PBEsol+D3(BJ) run on Mg3Pb2SiCl18, two-dimensional structure finished: electron affinity = 6.25 eV
DFT (PBEsol) run on PtSSe, two-dimensional structure, isotropic in-plane strain of +3% finished: electron affinity = 4.52 eV
optB86b-vdW run on MoWTe4, two-dimensional structure finished: electron affinity = 3.84 eV
DFT (PBEsol) run on Sb2Ge3O9, two-dimensional structure finished: electron affinity = 2.35 eV
HSE06@PBE run on InGaSSe, sheet, +4.8% uniaxial strain in its plane, at right angles to a shortest lattice vector, other dimensions held (remark: doubtful) finished: electron affinity = 4.80 eV
DFT (PBE) run on WSe2, two-dimensional structure finished: electron affinity = 3.52 eV
HSE06@PBE run on InSb3Se3Te3, sheet (remark: doubtful) finished: electron affinity = 4.63 eV
DFT (PBEsol) run on HfSn2S4Se2, two-dimensional structure (remark: doubtful) finished: electron affinity = 5.82 eV